Calculated properties

antipolar orthorhombic (Pbca) Hf0.5Zr0.5O2 with Sr on 6.25% of the cation sites and compensating vacancies on 3.12% of the O sites, clamped to the polar phase's (001) plane at +2% biaxial strain, in its own lowest orientation, one quasi-random Hf15Zr15Sr2O62 cell
functional: r2SCAN
remark: not checked against measurements
calculated band gap E_g (counting any defect levels): 4.4 eV

WO3 with an amorphous structure, reaction W-O + NH3 → W-NH2 + H-O of one molecule with one W-O bond, representative W–O bond, 1.69 Å long, attacked W 6-coordinated by O, leaving O 1-coordinated by W
functional: transition-state theory on r2SCAN+rVV10
remark: not checked against measurements; a learned potential made the glass; other bonds change too; its cells are open ones, with large voids; may be several orders of magnitude too high; the search is unsure in glasses with a metal; includes the molecule's move from another atom, where it may react more easily; the attacked bond doesn't fully break; no tunnelling or back reaction
lg k at 25 °C (rate constant k in s⁻¹, reactant molecule already beside the bond): -22.3

N_2O≡Si• dangling bond with added Cl, near the Si2N2O/Si(001) interface, 3.5 Å deep in a-Si2N2O, measured from interface 1
functional: HISS
remark: one site in one model; the site was built around H, so may be tight; a lower structure may be missing; not checked against measurements
detachment energy of chlorine as a free atom, with the charge state staying at 0: 3.62 eV
binding energy E_b with respect to a free Cl atom (E_F at the Si VBM, E_b > 0 if bound): 3.62 eV
energy gained on binding a free chlorine atom when the Fermi level lies at silicon mid-gap: 3.62 eV
energy gained on binding a free chlorine atom when the Fermi level lies at the conduction band minimum of silicon: 3.62 eV

gas-phase dissociative electron attachment e⁻ + SnHEt3 → SnHEt2⁻ + C2H5
functional: CCSD(T)//ωB97X-D3(BJ)
remark: not checked against measurements
thermochemical threshold at 0 K: 1.09 eV

BN in the cubic F-43m structure with 3.12% of the N atoms replaced by Si (2.7×10²¹ cm⁻³), neutral dopants in a periodic supercell, lattice constants fixed at the undoped r2SCAN values, 3m site symmetry, without SOC
functional: LAK on r2SCAN geometries
remark: not checked against measurements; another form is close in energy, and other methods may prefer it
calculated mean energy of the second-lowest minority-spin Si p level in the gap (above the valence band edge): 2.92 eV
calculated bottom of the second-lowest minority-spin Si p level in the gap (above the valence band edge): 2.66 eV
calculated top of the second-lowest minority-spin Si p level in the gap (above the valence band edge): 3.14 eV
filling of the second-lowest minority-spin Si p level in the gap: 0.0 %
share on Si of the second-lowest minority-spin Si p level in the gap: 27 %

cobalt monosilicide (space group P2_13), sulfur hopping between interstitial positions
functional: PBEsol + harmonic transition-state theory on rescaled r2SCAN geometries and vibrations
remark: not checked against measurements; the small cell strains the interstitial, raising its energy; the small cell strains the saddle, raising its energy; most of the impurity would be trapped at vacancies, so a measured diffusivity would be lower
log₁₀ D (D in m²/s) at 100 °C: -13.1
log₁₀ D (D in m²/s) at 400 °C: -10.6
log₁₀ D (D in m²/s) at 800 °C: -9.5
Arrhenius activation energy E_a of diffusion at 400 °C: 0.41 eV
log10 D_0 (D_0 in m²/s, T = 400 °C): -7.5

hydroxyl-covered hexagonal La2O3(0001) bearing 10.0 OH groups per square nanometer, O atom (in C2H3O2; bonded to C, and to La of the surface; accepting an H bond from O; one of 2 alike) of reacted acetic acid (split into C2H3O2 (on La) and H (on O)), adsorbed at an areal density of 0.83/nm²
functional: r2SCAN ΔSCF on r2SCAN+rVV10 geometries
remark: not checked against measurements; one of several forms of this termination; the surface is metastable, as it has a lower form; other products may be lower
O 1s binding-energy shift excluding final-state relaxation, relative to O bound to C in gaseous AcOH: -1.06 eV

adsorbate-free Ge(001)-(2×1), reaction Si2H6(g) → Si2H5* + H* (dissociative adsorption; Si2H5 goes to the Ge atom and H to the B atom) at the two atoms of one dimer (bare Ge and bare B), 2.56 nm² simulation cell
functional: HSE06-D3(BJ)//r2SCAN+rVV10
remark: not checked against measurements
E_ads of the unreacted molecule (negative = bound): -0.74 eV
reaction energy ΔE, separated reactants → product, at the most favorable site found: -2.13 eV

amorphous SiO2 with 1.4 free OH per nm², ligand transfer O* + COCl2 → O-COCl* + Cl*, which hands Cl to a top Si atom (originally bonded to 4 O), 1.45 nm² cell
functional: transition-state theory on r2SCAN+rVV10
remark: not checked against measurements; one patch of a glass that a learned potential made; the site is in a strained three-membered ring; the surface is metastable, as it has a lower form
log10 of the rate of passing over the activation barrier in s⁻¹ per available site, gas reactant at 1 Torr, 150 °C: -12.0
log10 of the rate of passing over the activation barrier in s⁻¹ per available site, gas reactant at 1 Torr, 250 °C: -9.6
log10 of the rate of passing over the activation barrier in s⁻¹ per available site, gas reactant at 1 Torr, 350 °C: -7.9
log10 of the rate coefficient in s⁻¹ for crossing the activation barrier from the adsorbed state, 150 °C: -6.0
log10 of the rate coefficient in s⁻¹ for crossing the activation barrier from the adsorbed state, 250 °C: -2.6
log10 of the rate coefficient in s⁻¹ for crossing the activation barrier from the adsorbed state, 350 °C: -0.2

GaN(0001) at θ(Cl) = 0.75 ML with respect to top-layer Ga, etch step *GaCl + *N + HF(g) + H2O(g) → *GaCl-F + *N-H + H2O(g), where F is shared with Ga and Ga (HF splitting its H-F bond over GaCl and N, with H2O as the proton's relay), four-coordinate nitrogen site, initial bond distances to gallium 1.93, 1.94, 1.95 and 1.98 Å, 1.05 nm² cell
functional: RPBE//r2SCAN+rVV10
remark: not checked against measurements; other bonds change too; the polar slab has an unscreened field; the product isn't quite the equation's
overall reaction energy, separated reactants to separated products: 1.41 eV
energy change from the separated reactants to the products as adsorbed, desorption not included: 1.24 eV
desorption energy of the volatile product: 0.16 eV

the aqueous cleavage of the Si-O bond of SiF3-OAl(OH)3⁻ (a cluster model of a silicate of Al) by HF, 3 further explicit waters, etchant at 1 mol/L, associative path
functional: B3LYP-D4/C-PCM
remark: this method missed its lab check; the metal has fewer neighbors than in many solids, so may react far more easily than its film; the metal may hold too few waters; forms with a further bridge, which can be much lower, were left out
ΔG at 25 °C from the lower to the upper of the two points defining the ωB97M-V barrier: 32.1 kJ mol⁻¹

clean Rh(111), ordered monolayer of the phosphonic acid C11H25O3P (R-PO(OH)2 → RPO3H* + ½ H2, R = undecyl), molecular coverage 4.6 nm⁻², 2 per periodic cell
functional: rev-vdW-DF2
remark: this kind of calculation missed its lab check; such tilts were far too large
average tail tilt angle from the surface normal: 35.5 degrees

chlorine transfer to the surface (AlCl3* → AlCl2* + Cl*) on Al-terminated Al3Ta(110) with an initial Al adatom density of 17.2 nm⁻², periodic surface cell of 1.4 square nanometres
functional: optB88-vdW//rev-vdW-DF2
remark: the same calculation in rev-vdW-DF2 missed its lab check on clean surfaces' barriers; the saddle has no imaginary mode on a rigid slab
transition-state energy relative to the adsorbed reactant: 0.18 eV
energy of the activated complex relative to the reactant in the gas phase: -1.04 eV
coverage-induced shift of the transition-state energy from its clean-surface value, both relative to the gas phase: 0.72 eV

copper interstitial near the heterointerface of an amorphous HfO2 film on amorphous In3GaZn2O8, within the a-In3GaZn2O8 film, 0.5 Å away from interface no. 2, (4 O, 1 Zn)-coordinated at net charge +3, (2 O, 1 Zn)-coordinated at net charge +1
functional: HSE06
remark: one site in one model
total spin magnetization in charge state +3: 0.00 μ_B
Cu–O bond length, the shortest bond of the Cu atom, in charge state +3: 1.754 angstrom
IAO partial charge on Cu (charge state +3): 1.38 e

Al3Ni2 (space group P-3m1), substitutional tantalum on the aluminum site (TaAl), most favorable crystallographically distinct site, rich conditions limited only by the pure elements or spontaneous vacancies, no other intermetallics or compounds included
functional: optB86b-vdW on r2SCAN geometries
remark: not checked against measurements
heat of solution of bulk tantalum at the Ni-rich limit: 0.58 eV
heat of solution of bulk tantalum at the Al-rich limit: 1.61 eV

moly disilicide (space group I4/mmm), O bound to the Si vacancy, oxygen with 2 Si and 1 Mo in its coordination shell
functional: r2SCAN
O vibrational energy ħω (lowest of three modes, frozen host lattice): 44 meV
second-lowest of the three local vibrational mode energies of O (host atoms fixed): 47 meV
vibrational quantum hν of O in a rigid host (stiffest of three modes): 59 meV

transition state in the aqueous cleavage of the Ge-H bond of GeH3-H by F⁻ with NH4⁺, 3 further explicit waters, etchant at 1 mol/L, its parts already together, direct path with no adduct; at this point: Ge-F forms, Ge-H breaks and H transfer
functional: ωB97M-V/SMD//B3LYP-D4
Wiberg bond order between the central Ge and the leaving H: 0.29
IAO net charge q(Ge) of the central atom: 0.73 e
IAO partial charge of the leaving hydrogen atom: -0.22 e
Wiberg bond index (WBI) for the incipient Ge–F bond: 0.40

Co substituting for Si at the coincidence interface of tetragonal MoSi2(110) with Ti-terminated TiN(111), most open Si site substituted (one solute per 0.71 nm²), 4:9 commensurate cells, misorientation 0.1°, TiN strains 0.9% and 0.6%
functional: r2SCAN
remark: not checked against measurements; an idealized interface, with no sites tried inside the TiN
bulk-to-segregation-site energy difference for the solute, substitutional in bulk MoSi2 as reference (negative = exothermic segregation): -0.92 eV

ordered In0.75Al0.25As (space group P-43m), substitutional iridium on the indium site (IrIn), alloy with ordered site occupancies
functional: r2SCAN+rVV10
remark: this charge state isn't settled
nearest-neighbor Ir-As distance (charge state 0): 2.42 angstrom
Ir off-site displacement, q = 0: 0.01 angstrom
nearest-neighbor Ir-As distance (charge state -1): 2.41 angstrom
Ir off-site displacement, q = -1: 0.22 angstrom

second transition state in the aqueous cleavage of the Si-O bond of Si(OSiH3)(CH3)2-OSiH3 (a cluster model of a low-k organosilicate) by F⁻, 3 further explicit waters, etchant at 1 mol/L, associative path; at this point: Si-O breaks
functional: ωB97M-V/SMD//B3LYP-D4
Wiberg bond order between the central Si and the leaving O: 0.18
IAO net charge q(Si) of the central atom: 1.72 e
IAO partial charge of the leaving oxygen atom: -1.02 e

reconstructed OH-terminated amorphous Al2O3 surface after OH-to-F exchange at 5.4 nm⁻², recoil ejection of AlF from the surface, outward-normal kick to the whole AlF group, 2 Al-O and 2 Al-F bonds to the surface, Al 1.39 Å below the highest atom, 1.11 nm² cell, 0 K
functional: r2SCAN
remark: a learned potential made the glass
mean Al-O bond length between it and the substrate before the kick: 1.82 angstrom
mean Al-F bond length between it and the substrate before the kick: 1.80 angstrom
initial Al-F bond length within the group: 1.71 angstrom
total Bader charge of the group before recoil: 1.67 e
Bader charge on the kicked Al atom before the kick: 2.52 e
average Bader charge on the bonded F neighbours prior to recoil: -0.88 e

Nb2O5 with an amorphous structure, reaction Nb-O + H2 → Nb-H + H-O of one molecule with one Nb-O bond, local geometry of one site picked for low-energy transition and final states: 1.88 Å bond from the attacked Nb (5 O ligands) to the leaving O (bound to 2 Nb, 99° apart)
functional: r2SCAN+rVV10
remark: a learned potential made the glass; reducing the cations instead may be far more favourable; the attacked bond doesn't fully break
ΔE_ZPE at the TS (vs. free gas + empty glass): 0.12 eV

bare W(110), surface W atom (bonded to 10 W, and to F of the adsorbate; 0.1 Å above the adsorbate-free surface's top heavy atom; one of 4 alike) beside reacted CF3 (split into CF (on W) and 2 × F (on W)), coverage 0.88 per nm²
functional: r2SCAN+rVV10
remark: other products may be lower
smallest bond length d(W–W): 2.65 angstrom
longest W–W bond: 3.22 angstrom
interatomic distance of the W-F bond (substrate to adsorbate): 2.12 angstrom

polar Pca2₁ phase of Hf0.5Zr0.5O2 with 3.12 cat.% Be and compensating vacancies on 1.56% of O sites, (111) film, +2% biaxial strain, Zr16Hf15BeO63 SQS cell, homogeneous polarization switching via the tetragonal phase
functional: r2SCAN+rVV10
remark: not checked against measurements
ferroelectric switching barrier: 34.2 meV per formula unit
E_reversed − E_initial (dopants fixed in place): 25.0 meV per formula unit
half the switched polarization along c: 39.4 μC cm⁻²
spontaneous polarization in the film thickness direction: 22.4 μC cm⁻²

binding of C6H4O2²⁻ to [Mo(H2O)6]³⁺ in water to give [Mo(C6H4O2)(H2O)4]⁺ and 2 H2O, ligand, in any protonation state: catecholate
functional: r2SCAN-D4/SMD//B3LYP-D4 with no outer waters
remark: the same calculation in ωB97M-V/SMD missed its lab check; the method's mean absolute error on like measurements is 10.1 log units; a structure keeps a stray imaginary mode
log stability constant (log₁₀ K) at 25 °C: 41.6

Y replacing Hf in the TiN(001) / a-HfO2 / TiN(001) stack, N = 8.6×10¹³ cm⁻², 2.4 Å from the electrode's outermost plane at interface 1, site with 1 N and 5 O bonds
functional: r2SCAN
remark: one site in one model; not checked against measurements
defect formation energy with E_F at the electrode Fermi level, relative to bulk hcp Y and hcp Hf: -0.75 eV

the reaction cyclo[CH(O)CH2CH2CHCHCH2CH2CH]* → cod* + O* on Ir(100), cod: 1,5-cyclooctadiene
functional: harmonic transition-state theory on optB88-vdW//rev-vdW-DF2
remark: the same calculation in rev-vdW-DF2 missed its lab check on barriers
log10 of the forward rate coefficient in s⁻¹ at 200 °C: 6.9
log10 of the forward rate coefficient in s⁻¹ at 300 °C: 8.0
log10 of the forward rate coefficient in s⁻¹ at 400 °C: 8.8
log10 of the reverse rate coefficient in s⁻¹ per surface site at 300 °C, for unit coverages of the reacting species: 1.8

amorphous In-Ga-O with In:Ga = 1:1, O atom (bonded to 3 In and 1 Ga; 3.21 Å from the defect) at an O vacancy holding one H (charge +1; as H on metal; the missing O was bonded to 2 In and 2 Ga; nearest metals Ga at 1.6 Å, In at 2.2 Å, In at 2.3 Å, Ga at 2.6 Å and Ga at 3.6 Å)
functional: LAK on r2SCAN geometries
remark: such values missed their lab check; a learned potential made the glass
¹⁷O quadrupole coupling C_Q (eQV_zz/h): -2.76 MHz

monoclinic gallia, hydrogen-beryllium pair (H_i–Be_Ga), S = 1/2 center of charge +1 and roughly C1 symmetry, on the Ga site coordinated by 4 O at 1.84 Å on average
functional: HSE06
spin population summed over all Be atoms: -0.01 electrons
spin population summed over all Ga atoms: -0.02 electrons
spin population summed over all H atoms: 0.00 electrons
spin population summed over all O atoms: 1.03 electrons

Si0.5Ge0.5(100)-(2×1), with one H on each dimer atom, etch step (*Ge)(*Si)GeF2 + HF(g) + H2O(g) → (*Si)GeF3 + *GeH + H2O(g) (HF breaking the Ge-Ge back bond, with H2O as the proton's relay; once the site has reacted with 1 HF), at the Ge that starts bonded to F at 1.75, F at 1.77, Si at 2.39 and Ge at 2.42 Å, whose 2.42 Å bond breaks, 1.22 nm² cell
functional: r2SCAN+rVV10
remark: one random arrangement of the alloy
Ge-F distance at the transition state (a bond that the reaction forms): 1.76 Å
O-H distance at the transition state (a bond that the reaction forms): 0.97 Å
Ge-H distance at the transition state (a bond that the reaction forms): 1.94 Å
scissile F–H bond length in the transition structure: 2.66 angstrom
scissile O–H bond length in the transition structure: 1.17 angstrom
TS bond distance of the Ge–Ge bond cleaved in the reaction: 3.28 angstrom

amorphous In-Zn-O with In:Zn = 1:5, O atom (bonded to 4 Zn; 3.65 Å from the defect) at interstitial H (charge -1; as H on metal; nearest metals Zn at 1.7 Å, Zn at 1.7 Å, Zn at 1.7 Å, Zn at 3.3 Å and Zn at 3.4 Å)
functional: HSE06 on r2SCAN geometries
remark: such values missed their lab check; a learned potential made the glass; usually not the lowest form at this charge
¹⁷O quadrupole coupling C_Q (eQV_zz/h): 3.45 MHz

interstitially incorporated H close to where the SiO2 film meets the 4H-SiC(11-20) substrate, 2.2 Å inward from interface 1 in amorphous SiO2, bonded to 1 O at q = +1 and to 1 O at q = -1, Fermi level at 4H-SiC VBM, chemical potentials from H2 molecules
functional: HSE06
remark: one site in one model; the H stays a proton, with its electrons on the stack's own atoms; its depth differs with its charge; not checked against measurements
E^f (q = -1): 1.68 eV